Calculated properties

[DFT-PBE] ordered Ga0.4Al0.6Sb (R3m), neutral O_i center, simulation box of 30 atoms: max. displacement of host atoms = 0.679 Å
[PBE+D3(BJ)] ordered HfS1.5Te0.5 (P3m1), neutral O_i center, simulation box of 24 atoms: max. displacement of host atoms = 0.488 Å